First-principles data

[PBEsol] Mg2PbZrO6 (Fm-3m): wavenumber of the lowest-lying optical phonon at the Brillouin zone centre (negative if imaginary) = -303.5 cm^-1
[SevenNet-l3i5 (machine-learned potential)] ZrCdCSe (#156), +2% uniaxial deformation along [0001]: wavenumber of the lowest-lying optical phonon at the Brillouin zone centre (negative if imaginary) = 69.81 cm^-1
[PET-MAD-S 1.6 (machine-learned potential)] Si3Ge3N8 (#146): wavenumber of the lowest-lying optical phonon at the Brillouin zone centre (negative if imaginary) = 177.6 cm^-1
[PBE] rhombohedral barium titanium oxide, +2% equibiaxial strain in (0001): wavenumber of the lowest-lying optical phonon at the Brillouin zone centre (negative if imaginary) = 135.5 cm^-1, ε_∞ (isotropic average) = 5.302, zero-frequency electronic refractive index (directional average) = 2.303, refractive index difference n_e − n_o = -0.190 [experiment: unstrained BaTiO3 (P4mm): electronic permittivity 5.8 (from n squared), size of the birefringence 0.056 (single crystal, at 546 nm, 298 K); unstrained BaTiO3 (perovskite): refractive index 2.4 (optical)]